{"compound": "zircon-type VLuO4", "space_group": "I4_1/amd", "system": "+1.6% biaxial strain parallel to (001)", "method": "HSE06+BSE", "remark": "doubtful", "binding energy of the lowest zero-momentum exciton [eV]": 1.146, "energy of the first bright exciton [eV]": 4.112, "index of refraction n at a wavelength of 589 nm accounting for electron-hole attraction": 2.156}
{"compound": "cubic MoSTe", "space_group": "F-43m", "method": "r²SCAN", "average volume per atom [A^3/atom]": 22.8}
{"compound": "cubic ZnCuYLa", "space_group": "F-43m", "method": "AM05", "electronic density of states near the Fermi level (within about 0.2 eV) [states/eV per atom]": 0.995, "⟨vF⟩ [10⁵ m/s]": 3.202}
{"compound": "trigonal Zn3CaSSe3", "space_group": "P3m1", "method": "SCAN+rVV10", "remark": "doubtful: the cell isn't fully relaxed", "direction-averaged hole mass mh (harmonic mean) [m_e]": 0.610}
{"compound": "orthorhombic Pd5Os", "space_group": "Cmmm", "method": "MACE-MPA-0 (machine-learned potential)", "lowest q = 0 optical phonon frequency ν_opt (minus sign if imaginary) [cm^-1]": 80.50}
{"compound": "rhombohedral In5B2NSb6", "space_group": "R3m", "method": "r²SCAN", "computed energy band gap [eV]": 0.00}
{"compound": "tetragonal ZrGeO4", "space_group": "I4_1/amd", "system": "(001) plane strained biaxially by +1%, remaining dimensions unchanged", "method": "GGA-PBEsol", "E_strain [meV per atom]": 3.061, "avg. in-plane stress (+ = tension) [GPa]": 4.058}
{"compound": "tetragonal Zn3InAu2", "space_group": "P-4m2", "system": "in the Au2InAl3 lattice", "method": "SOGGA", "computed energy band gap [eV]": 0.00}